* wurtzite AlN (P63mc), Ga on Al's site next to a vacancy of Al, charge 0, spin 3/2, about Cs symmetry, nucleus: N with 2 Al at 1.86 Å and 1 Ga at 1.92 Å, 3.44 Å from the atom with the most spin: HSE06 principal ¹⁴N hyperfine value (smallest in size) 0.98 MHz, principal ¹⁴N hyperfine value (middle in size) 1.11 MHz, principal ¹⁴N hyperfine value (largest in size) 33.2 MHz, core-polarization part of the isotropic ¹⁴N hyperfine coupling -10.8 MHz
* hexagonal gallium nitride, silver on the gallium site (Ag(Ga)), charge 0, spin 1, about Cs symmetry, nucleus: N with 3 Ga at 1.93 to 1.95 Å and 1 Ag at 2.18 Å, with the most spin, mean of 2 alike: HSE06 principal ¹⁴N hyperfine value (smallest in size) 3.07 MHz, principal ¹⁴N hyperfine value (middle in size) 4.24 MHz, principal ¹⁴N hyperfine value (largest in size) 37.8 MHz, core-polarization part of the isotropic ¹⁴N hyperfine coupling -12.1 MHz